Computed values

* reaction Ru(CH2CHCH2)(CH2CHCH)(cod)* → Ru(CH2CHCH2)(cod)* + CH2CHCH* on Ru(0001), cod: 1,5-cyclooctadiene: harmonic transition-state theory on rev-vdW-DF2 (remark: this method missed its lab check on barriers) log10 of the forward rate constant in s⁻¹ (200 °C) 6.0, log10 of the forward rate constant in s⁻¹ (300 °C) 7.4, log10 of the forward rate constant in s⁻¹ (400 °C) 8.3, log10 of the backward rate constant in s⁻¹ (300 °C, per site at unit coverages) 5.4
* elementary step RhO(CH2CHCHCH2)* + * → RhO* + CH2CHCHCH2* on Rh(111): harmonic transition-state theory on r2SCAN+rVV10//rev-vdW-DF2 (remark: the same calculation in rev-vdW-DF2 missed its lab check on barriers; close to its periodic image, so may depend on the cell's size; the slab's lower magnetic state isn't used) log10 of the forward rate constant in s⁻¹ (200 °C) 7.2, log10 of the forward rate constant in s⁻¹ (300 °C) 8.1, log10 of the forward rate constant in s⁻¹ (400 °C) 8.7, log10 of the backward rate constant in s⁻¹ (300 °C, per site at unit coverages) 10.3
* dissociation of CH2OH* into CHOH* and H* on Si-terminated hexagonal MoSi2(10-11): harmonic transition-state theory on optB88-vdW//rev-vdW-DF2 (remark: the same calculation in rev-vdW-DF2 missed its lab check on barriers; the surface itself rearranges) log10 of the forward rate constant in s⁻¹ (200 °C) 3.9, log10 of the forward rate constant in s⁻¹ (300 °C) 5.6, log10 of the forward rate constant in s⁻¹ (400 °C) 6.8
* reaction RuO4* → RuO3* + O* on Al-terminated RuAl(100) precovered with 4.7 C2H5 per nm², 1.07 nm² cell: harmonic transition-state theory on RPBE//rev-vdW-DF2 (remark: the layer rearranges into a higher form than its reference, and a lower one may exist; only an estimate, as no saddle converged; may be too fast, as any rise to the separated fragments isn't counted) log10 of the forward rate constant in s⁻¹ (200 °C) 12.2, log10 of the forward rate constant in s⁻¹ (300 °C) 12.3, log10 of the forward rate constant in s⁻¹ (400 °C) 12.4, log10 of the reaction probability per collision from the gas (300 °C, if the layer doesn't block it) 0.0
* the reaction CH2NH* → CH2* + NH* on Al-terminated θ-CuAl2(001): harmonic transition-state theory on r2SCAN+rVV10//rev-vdW-DF2 (remark: the same calculation in rev-vdW-DF2 missed its lab check on barriers) log10 of the forward rate constant in s⁻¹ (200 °C) -1.9, log10 of the forward rate constant in s⁻¹ (300 °C) 0.9, log10 of the forward rate constant in s⁻¹ (400 °C) 2.9, log10 of the backward rate constant in s⁻¹ (300 °C, per site at unit coverages) -10.0, log10 of the reaction probability per collision from the gas (300 °C) 0.0
* the reaction Ti(N(CH3)2)3(Cp)* + H* → Ti(N(CH3)2)2(Cp)* + HN(CH3)2* on Al-terminated γ-TiAl(110): harmonic transition-state theory on optB88-vdW//rev-vdW-DF2 (remark: the same calculation in rev-vdW-DF2 missed its lab check on barriers; only an estimate, as no saddle converged) log10 of the forward rate constant in s⁻¹ (200 °C, per site at unit coverages) -2.0, log10 of the forward rate constant in s⁻¹ (300 °C, per site at unit coverages) 0.5, log10 of the forward rate constant in s⁻¹ (400 °C, per site at unit coverages) 2.2, log10 of the backward rate constant in s⁻¹ (300 °C, per site at unit coverages) -6.9
* reaction Si(CH3)(OC(CH3)(CHC(CH3)(O)))* → acac* + SiCH3* on Mo(110), acac: acetylacetonate: harmonic transition-state theory on optB88-vdW//rev-vdW-DF2 (remark: the same calculation in rev-vdW-DF2 missed its lab check on barriers) log10 of the forward rate constant in s⁻¹ (200 °C) 12.6, log10 of the forward rate constant in s⁻¹ (300 °C) 12.7, log10 of the forward rate constant in s⁻¹ (400 °C) 12.7, log10 of the backward rate constant in s⁻¹ (300 °C, per site at unit coverages) 5.2
* reaction Co(iPr-dad)* → Co* + iPr-dad* on Si-terminated CoSi2(111), iPr-dad: 1,4-diisopropyl-1,4-diazabutadiene: harmonic transition-state theory on RPBE//rev-vdW-DF2 (remark: the saddle has no imaginary mode on a rigid slab; the surface itself rearranges; a much lower path may exist; DFT didn't follow the whole path) log10 of the forward rate constant in s⁻¹ (200 °C) -1.0, log10 of the forward rate constant in s⁻¹ (300 °C) 1.4, log10 of the forward rate constant in s⁻¹ (400 °C) 3.1, log10 of the backward rate constant in s⁻¹ (300 °C, per site at unit coverages) 4.2
* elementary step CH3CH* + * → CH3* + CH* on Si-terminated Mo5Si3(110): harmonic transition-state theory on RPBE//rev-vdW-DF2 log10 of the forward rate constant in s⁻¹ (200 °C) -6.5, log10 of the forward rate constant in s⁻¹ (300 °C) -3.1, log10 of the forward rate constant in s⁻¹ (400 °C) -0.6, log10 of the backward rate constant in s⁻¹ (300 °C, per site at unit coverages) -2.4
* surface reaction HI* + Br* → HBr* + I* on the W(110) surface: harmonic transition-state theory on rev-vdW-DF2 (remark: this method missed its lab check on barriers) log10 of the forward rate constant in s⁻¹ (200 °C, per site at unit coverages) 10.6, log10 of the forward rate constant in s⁻¹ (300 °C, per site at unit coverages) 10.9, log10 of the forward rate constant in s⁻¹ (400 °C, per site at unit coverages) 11.1, log10 of the backward rate constant in s⁻¹ (300 °C, per site at unit coverages) 11.2
* reaction AlH(N(CH3)2)2* → AlH(N(CH3)2)* + N(CH3)2* on Al-terminated Al3Ti(110): harmonic transition-state theory on optB88-vdW//rev-vdW-DF2 (remark: the same calculation in rev-vdW-DF2 missed its lab check on barriers) log10 of the forward rate constant in s⁻¹ (200 °C) 3.5, log10 of the forward rate constant in s⁻¹ (300 °C) 5.4, log10 of the forward rate constant in s⁻¹ (400 °C) 6.6, log10 of the backward rate constant in s⁻¹ (300 °C, per site at unit coverages) 6.3, log10 of the reaction probability per collision from the gas (300 °C) 0.0
* MoH* + H* → Mo* + H2* on the silicon-terminated (110) surface of Mo3Si: harmonic transition-state theory on r2SCAN+rVV10//rev-vdW-DF2 (remark: the same calculation in rev-vdW-DF2 missed its lab check on barriers; the saddle is only one stage's, and another may be higher; DFT didn't follow the whole path) log10 of the forward rate constant in s⁻¹ (200 °C, per site at unit coverages) 3.2, log10 of the forward rate constant in s⁻¹ (300 °C, per site at unit coverages) 5.0, log10 of the forward rate constant in s⁻¹ (400 °C, per site at unit coverages) 6.3, log10 of the backward rate constant in s⁻¹ (300 °C, per site at unit coverages) 6.2
* formation of surface-bound Ta(N(CH3)2)3 and N(CH3)2 fragments from adsorbed Ta(N(CH3)2)4 on the (10-12) face of TaSi2 terminated by Si atoms: harmonic transition-state theory on RPBE//rev-vdW-DF2 log10 of the forward rate constant in s⁻¹ (200 °C) 6.0, log10 of the forward rate constant in s⁻¹ (300 °C) 7.2, log10 of the forward rate constant in s⁻¹ (400 °C) 8.1, log10 of the backward rate constant in s⁻¹ (300 °C, per site at unit coverages) -9.2
* elementary step SiClI* → SiCl* + I* over the silicon-terminated (021) facet of C49-phase TiSi2 (axis convention a < c < b): harmonic transition-state theory on RPBE//rev-vdW-DF2 (remark: the saddle is mainly another motion than the bond's breaking) log10 of the forward rate constant in s⁻¹ (200 °C) 8.3, log10 of the forward rate constant in s⁻¹ (300 °C) 9.1, log10 of the forward rate constant in s⁻¹ (400 °C) 9.6, log10 of the backward rate constant in s⁻¹ (300 °C, per site at unit coverages) 2.8
* CH3C* → CH3* + C* on Ir(211): harmonic transition-state theory on rev-vdW-DF2 (remark: this method missed its lab check on barriers) log10 of the forward rate constant in s⁻¹ (200 °C) -2.3, log10 of the forward rate constant in s⁻¹ (300 °C) 0.5, log10 of the forward rate constant in s⁻¹ (400 °C) 2.5, log10 of the backward rate constant in s⁻¹ (300 °C, per site at unit coverages) 2.4
* Ta(CH3O)2N* → Ta(CH3O)N* + CH3O* on the N-terminated ε-TaN(10-11) surface: harmonic transition-state theory on rev-vdW-DF2 (remark: this method missed its lab check on barriers; an earlier saddle may be higher) log10 of the forward rate constant in s⁻¹ (200 °C) 3.9, log10 of the forward rate constant in s⁻¹ (300 °C) 5.6, log10 of the forward rate constant in s⁻¹ (400 °C) 6.8, log10 of the backward rate constant in s⁻¹ (300 °C, per site at unit coverages) 6.0
* *Ti(NH2)Cl → *Ti(NH)Cl + *H on the N/Ti-terminated TiN(100) facet: harmonic transition-state theory on RPBE//rev-vdW-DF2 (remark: the barrier may be too low, as DFT didn't follow the whole path) log10 of the forward rate constant in s⁻¹ (200 °C) 5.4, log10 of the forward rate constant in s⁻¹ (300 °C) 6.7, log10 of the forward rate constant in s⁻¹ (400 °C) 7.6, log10 of the backward rate constant in s⁻¹ (300 °C, per site at unit coverages) 10.5
* dissociation of adsorbed SiF into adsorbed F and Si on the Si-terminated IrSi(011) surface (lattice parameters b < a < c): harmonic transition-state theory on optB88-vdW//rev-vdW-DF2 (remark: the same calculation in rev-vdW-DF2 missed its lab check on barriers) log10 of the forward rate constant in s⁻¹ (200 °C) 7.0, log10 of the forward rate constant in s⁻¹ (300 °C) 8.0, log10 of the forward rate constant in s⁻¹ (400 °C) 8.7, log10 of the backward rate constant in s⁻¹ (300 °C, per site at unit coverages) 6.3
* CH3NH(ads) → CH3N(ads) + H(ads) on Si-terminated NbSi2(10-12): harmonic transition-state theory on r2SCAN+rVV10//rev-vdW-DF2 (remark: the same calculation in rev-vdW-DF2 missed its lab check on barriers) log10 of the forward rate constant in s⁻¹ (200 °C) 1.0, log10 of the forward rate constant in s⁻¹ (300 °C) 3.2, log10 of the forward rate constant in s⁻¹ (400 °C) 4.8, log10 of the backward rate constant in s⁻¹ (300 °C, per site at unit coverages) 0.6
* surface reaction CH3C(N)NC(CH2)O_ads → CH3C(N)NC(CH)O_ads + H_ads on single-crystal Cu(111): harmonic transition-state theory on optB88-vdW//rev-vdW-DF2 (remark: the same calculation in rev-vdW-DF2 missed its lab check on barriers) log10 of the forward rate constant in s⁻¹ (200 °C) -0.7, log10 of the forward rate constant in s⁻¹ (300 °C) 1.8, log10 of the forward rate constant in s⁻¹ (400 °C) 3.5, log10 of the backward rate constant in s⁻¹ (300 °C, per site at unit coverages) 8.3
* surface reaction CH3CHCHC_ads → CH3CCHC_ads + H_ads on single-crystal Ni(111): harmonic transition-state theory on optB88-vdW//rev-vdW-DF2 (remark: the same calculation in rev-vdW-DF2 missed its lab check on barriers) log10 of the forward rate constant in s⁻¹ (200 °C) 7.7, log10 of the forward rate constant in s⁻¹ (300 °C) 8.7, log10 of the forward rate constant in s⁻¹ (400 °C) 9.5, log10 of the backward rate constant in s⁻¹ (300 °C, per site at unit coverages) 8.5
* the reaction CH3CH* → CH3C* + H* on Si-terminated PtSi(011) (axes b < a < c): harmonic transition-state theory on RPBE//rev-vdW-DF2 log10 of the forward rate constant in s⁻¹ (200 °C) -2.1, log10 of the forward rate constant in s⁻¹ (300 °C) 0.6, log10 of the forward rate constant in s⁻¹ (400 °C) 2.5
* IrCl(CO)3 + AlI3 → Ir(CO)3 + AlClI3 reaction with all species adsorbed on Al/Ir-terminated IrAl(110): harmonic transition-state theory on optB88-vdW//rev-vdW-DF2 (remark: the same calculation in rev-vdW-DF2 missed its lab check on barriers; the barrier may be far too high, as the path may not begin at the reactant's lowest pose; only an estimate, as no saddle converged) log10 of the forward rate constant in s⁻¹ (200 °C, per site at unit coverages) 6.1, log10 of the forward rate constant in s⁻¹ (300 °C, per site at unit coverages) 7.3, log10 of the forward rate constant in s⁻¹ (400 °C, per site at unit coverages) 8.2
* *SiHCl → *SiCl + *H on the Si/Ti-terminated Ti5Si3(0001) facet: harmonic transition-state theory on RPBE//rev-vdW-DF2 (remark: the program warned about an electronic state; its magnetic state may differ from rev-vdW-DF2's; the barrier may be too low, as DFT didn't follow the whole path) log10 of the forward rate constant in s⁻¹ (200 °C) 4.7, log10 of the forward rate constant in s⁻¹ (300 °C) 6.2, log10 of the forward rate constant in s⁻¹ (400 °C) 7.2
* elementary step SiHCH2CHCH2* + * → CH2CHCH2* + SiH* on Si-terminated NiSi2(111): harmonic transition-state theory on optB88-vdW//rev-vdW-DF2 (remark: the same calculation in rev-vdW-DF2 missed its lab check on barriers; no saddle, as the path falls straight to the products) log10 of the forward rate constant in s⁻¹ (200 °C) 7.6, log10 of the forward rate constant in s⁻¹ (300 °C) 8.8, log10 of the forward rate constant in s⁻¹ (400 °C) 9.6, log10 of the backward rate constant in s⁻¹ (300 °C, per site at unit coverages) 11.3
* the reaction ZrI3* → ZrI2* + I* on Si-terminated ZrSi2(021) (axes c < a < b): harmonic transition-state theory on optB88-vdW//rev-vdW-DF2 (remark: the same calculation in rev-vdW-DF2 missed its lab check on barriers) log10 of the forward rate constant in s⁻¹ (200 °C) 7.6, log10 of the forward rate constant in s⁻¹ (300 °C) 8.4, log10 of the forward rate constant in s⁻¹ (400 °C) 9.0, log10 of the backward rate constant in s⁻¹ (300 °C, per site at unit coverages) 7.4